Computed values

We ran LDA on perovskite-structured NaTaO₃ (stress-free, space group Pnma, pseudocubic axes a ≤ b ≤ c, single domain at 0 K and fixed strain) (remark: the same calculation in r2SCAN+rVV10 missed its lab check; the soft mode is very sensitive to the pseudopotentials) and found that its static permittivity along a is 110, its static permittivity along b is 110 and its static permittivity along c is 116. We ran GGA-PBEsol on the Sr₄Hf₃O₁₀ member of the Ruddlesden-Popper homologous series (stress-free, space group P21/c, the ideal Ruddlesden-Popper cell's axes a ≤ b, single domain at 0 K and fixed strain) (remark: the Ruddlesden-Popper cell can't hold tilts that may lower it) and found that its static permittivity along a is 29.3, its static permittivity along b is 29.3 and its static permittivity along c is 20.1. When perovskite-structured AgNbO₃ (stress-free, space group P21/c, pseudocubic axes a ≤ b ≤ c, single domain at 0 K and fixed strain) is calculated with GGA-PBEsol (remark: the same calculation in r2SCAN+rVV10 missed its lab check), the static permittivity along a is 73.7, the static permittivity along b is 73.7 and the static permittivity along c is 35.2. When perovskite-structured CaGeO₃ (stress-free, space group Pnma, pseudocubic axes a ≤ b ≤ c, single domain at 0 K and fixed strain) is calculated with r²SCAN+rVV10 with PBEsol's Born charges and ε∞, the static permittivity along a is 17.8, the static permittivity along b is 17.7 and the static permittivity along c is 17.7. We ran r²SCAN+rVV10 with PBEsol's Born charges and ε∞ on the Ca₄Zr₃O₁₀ member of the Ruddlesden-Popper homologous series (stress-free, space group P21/c, the ideal Ruddlesden-Popper cell's axes a ≤ b, single domain at 0 K and fixed strain) (remark: the Ruddlesden-Popper cell can't hold tilts that may lower it) and found that its static permittivity along a is 26.2, its static permittivity along b is 26.2 and its static permittivity along c is 22.9. We ran LDA on perovskite-structured PrScO₃ (stress-free, space group Pnma, pseudocubic axes a ≤ b ≤ c, single domain at 0 K and fixed strain) and found that its static permittivity along a is 23.6, its static permittivity along b is 24.0 and its static permittivity along c is 24.0. When the Sr₂SnO₄ member of the Ruddlesden-Popper homologous series (stress-free, space group P42/ncm, the ideal Ruddlesden-Popper cell's axes a ≤ b, single domain at 0 K and fixed strain) is calculated with LDA, the static permittivity along a is 15.5, the static permittivity along b is 15.5 and the static permittivity along c is 11.3. We ran r²SCAN+rVV10 with its own Born charges and ε∞ on rutile TiO₂ with 2 Ti replaced by Sc and 1 oxygen vacancy in a supercell of 8 formula units (lowest arrangement found, (110) film clamped to the lattice of SnO2, space group Cm, the ideal rutile cell's axes a ≤ b, single domain at 0 K and fixed strain) (remark: this method missed its lab check; for one orientation of the dopants; the cell is polar, so this may be a frozen ferroelectric's response; undoped rutile TiO2 comes out much too soft) and found that its static permittivity along a is 50.6, its static permittivity along b is 53.4 and its static permittivity along c is 67.9.